amorphous In-Ga-Zn oxide (In:Ga:Zn = 5:1:3), In atom (neighbours O at 2.14, 2.18, 2.18, 2.20 and 2.20 Å; nearest metal In at 3.26 Å; 4.83 Å from the defect) at an O vacancy (charge +1; the missing O was bonded to 2 In, 1 Ga and 1 Zn; nearest metals Ga at 2.1 Å, In at 2.2 Å, In at 2.5 Å, Zn at 2.5 Å and In at 3.5 Å)
functional: DFT-r2SCAN
remark: not checked against measurements; a learned potential made the glass; the structure isn't a minimum in HSE06; it may ionize in a larger cell; this method's Ga and In couplings were 30 to 70% too small in two measured radicals; the isotropic part lacks core polarization; this form is never the stable one in HSE06
isotropic hyperfine parameter a for In-115: 145 MHz
¹¹⁵In HFCC (smallest-magnitude principal component): 143 MHz
intermediate-magnitude principal value of the ¹¹⁵In hyperfine tensor: 143 MHz
A_max(¹¹⁵In) (hyperfine principal value of largest magnitude): 148 MHz